Within vdW-DF, Ca4Co3Ir3Pb2 (R-3m) is found to have a theoretical VBM–CBM gap of 0.00 eV.
LaMn2 (Fd-3m) (on the lattice of LaAl2) was studied in r2SCAN+rVV10, where its theoretical VBM–CBM gap equals 0.00 eV.